## m-hafnium oxide, interstitial copper neighboring tin on the hafnium site, charge +2, spin 1/2, about C1 symmetry, nucleus: O with 1 Cu at 1.91 Å, 2 Hf at 2.15 to 2.21 Å and 1 Sn at 2.17 Å, 1.91 Å from the atom with the most spin
PBEsol on HSE06 geometries results
isotropic ¹⁷O hyperfine coupling a: -26.2 MHz
axial ¹⁷O hyperfine coupling b (A∥ = a + 2b): -19.2 MHz
net spin on the atom (in its Voronoi cell): 0.114 electrons

## α-Al2O3 in R-3c, Y on Al's site next to interstitial O, charge +1, spin 1/2, about C1 symmetry, nucleus: O with 3 Al at 1.82 to 1.95 Å and 1 Y at 2.08 Å, 2.38 Å from the atom with the most spin
r2SCAN on HSE06 geometries results
remark: in a test radical the isotropic part was over 25% off the all-electron value
isotropic ¹⁷O hyperfine coupling a: -6.80 MHz
axial ¹⁷O hyperfine coupling b (A∥ = a + 2b): -5.88 MHz

## MgO (magnesium oxide) in Fm3̄m, scandium on the magnesium site neighboring lithium on the magnesium site, charge +1, spin 1/2, about Cs symmetry, nucleus: O with 6 Mg at 2.08 to 2.13 Å, 2.94 Å from the atom with the most spin, mean of 2 alike
DD-PBE0 on HSE06 geometries results
remark: HSE06, which gave the structure, may spread the hole too far
isotropic ¹⁷O hyperfine coupling a: -1.78 MHz
axial ¹⁷O hyperfine coupling b (A∥ = a + 2b): -4.40 MHz
quadrupole coupling eQVzz/h of ¹⁷O: -0.68 MHz
net spin on the atom (in its Voronoi cell): 0.023 electrons

## rutile (titanium dioxide), nickel on the titanium site, charge +2, spin 1, about Cs symmetry, nucleus: O with 3 Ti at 1.88 to 2.13 Å, 2.74 Å from the atom with the most spin
r2SCAN on HSE06 geometries results
remark: a lower, rearranged state exists; the ground state is unsure; in a test radical the isotropic part was over 25% off the all-electron value
isotropic ¹⁷O hyperfine coupling a: -6.60 MHz
axial ¹⁷O hyperfine coupling b (A∥ = a + 2b): 2.95 MHz